| Formula | Symmetry | Case | measured | Theory | Result |
|---|---|---|---|---|---|
| PuIr₃B₂ | No. 191 | ε_biax = +1.6% in the (0001) plane | - | GGA-PBEsol | cell length a 5.708 angstrom; lattice parameter c 2.859 angstrom; ρ 17.34 g cm⁻³; ⟨dNN⟩ 2.294 angstrom; minimum distance from B to its nearest neighbors 2.181 angstrom; largest B–ligand distance in the first coordination shell 2.181 angstrom |
| ScGa2AlN4 | Pm | at 6 GPa | - | r²SCAN | electron band mass 0.30 m_0 |
| B8 MgTe | - | - | - | r²SCAN | mh* (harmonic average over directions) 0.347 m_0 |
| Hf₃ScP₄ | No. 156 | - | - | r²SCAN | volume per atom 18.2 Å3/atom |
| Pt₅Pd₂Zn | No. 139 | - | - | HSE | DOS near EF (about ±0.2 eV) 0.578 states/eV per atom |
| Ni₃Fe | No. 194 | - | Fe0.25Ni0.75 (Pm-3m): saturation moment per atom = 1.22 μB (single crystal, 300 K, atomically ordered, volume magnetization) | optPBE-vdW | magnetization M 1.13 Bohr magnetons per atom |
| YTaN₂O | No. 69 | - | - | MACE-MPA-0 (machine-learned potential) | formation enthalpy -1.93 eV/atom |
| Co₃Ni | No. 166 | - | - | AM05 | volume per atom 10.3 Å3/atom |
| Ru₈Si | No. 139 | - | - | PBEsol+SOC | DOS near EF (about ±0.2 eV) 0.936 states/eV per atom |
| ZrScTi₂Ni₈In₄ | No. 139 | constrained to the ZrScTi₂Ni₈Al₄ lattice | - | r²SCAN | ⟨dNN⟩ 2.553 angstrom; first-shell ⟨d⟩ at the In site 2.687 angstrom |
| AcOH | No. 166 | - | - | r²SCAN | compression modulus 79 GPa |
| AgGa₂PSe₂ | No. 119 | ε_biax = +1% in the (001) plane | - | r²SCAN | volume per atom 23.5 Å3/atom |